Q: What does r2SCAN give for SnCuYSe3 in P21/m, monoclinic?
A: The field gradient Vzz (Y) is -1.28 ×10²¹ V/m², the field gradient's asymmetry (Y) is 0.25, the field gradient Vzz (Cu) is 1.56 ×10²¹ V/m², the field gradient's asymmetry (Cu) is 0.01, the quadrupole coupling size (Cu) is 8.30 MHz and the highest NQR line (Cu) is 4.15 MHz.

Q: What does r²SCAN+rVV10 give for CsCmPo2 in R-3m, rhombohedral?
A: The distance to the next valence band of its spin is 0.00 eV.